Computed values

At the r²SCAN on r²SCAN+rVV10 geometries level, a free-standing (011) film of 8 cation layers cut from polar orthorhombic (Pca21) ZrO2 (polar axis c, 1×2 cell, with 3 × (F⁻ added on the positive face and O replaced by F on the negative face) per 76 Å² cell) (remark: not checked against measurements; it may have no barrier to the lower form; only metastable) shows an electron potential energy in vacuum outside the positive polar surface minus that outside the negative one of 0.42 eV.

At the PBEsol on r²SCAN+rVV10 geometries level, a free-standing Hf0.5Zr0.5O2 slab (parent phase: polar orthorhombic Pca21, orientation: (001), cation layers: 6) (P along c, Hf and Zr ordered on alternate planes, adsorption of 1 × (Cl⁻ on the positive side, H⁺ on the negative side) per 26 Å²) (remark: not checked against measurements; sensitive to the arrangement of H) shows an electron potential energy in vacuum outside the positive polar surface minus that outside the negative one of 0.41 eV.

According to HSE06 on r²SCAN+rVV10 geometries, a free-standing HfO2 slab (parent phase: polar orthorhombic Pca21, orientation: (001), cation layers: 6) (polar axis along c, 1×2 cell, OH⁻ added to the positive face and H⁺ to the negative face, 2 of each per 52 Å² cell) (remark: not checked against measurements; sensitive to the arrangement of H) has an electron potential energy in vacuum outside the positive polar surface minus that outside the negative one of 1.17 eV.